Simulation summary

Within HSE06, a two-dimensional crystal of MoSSe (two monolayers stacked with a 180° twist, sulfur above selenium) (remark: doubtful) is found to have an ionization potential (IP) of 5.03 eV.